First-principles data

When B_i at the 90° Si-core Shockley partial in the basal plane of SiC (No. 186) (4H polytype, Burgers vector 1/3⟨1-100⟩, line along ⟨11-20⟩, glide plane (0001), core structure: glide set, with the double-period reconstruction, one defect per 12.3 Å of line) is calculated with DFT-r2SCAN (remark: this method missed its lab check in Si; the clean core has a lower form, which was corrected for; the core shifts or is rebuilt, so it depends on the defects' spacing), the E_b to the dislocation (E_b > 0 attractive), E_F − E_VBM = 0.48 eV is 2.54 eV and the E_b to the dislocation (E_b > 0 attractive), E_F − E_VBM = 2.4 eV is 4.04 eV.